Calculated properties

Compound; Symmetry; System; Method; net magnetic moment μ [μ_B/atom]
Fe3Pt4Ni2; C2/m; (100) facet, 11.8-Å-thick slab; DFT-HSE06; 1.50
Nb4Mo3Cr; P4/mmm; (110) facet, 4.5-Å-thick slab; DFT-HSE06; 0.48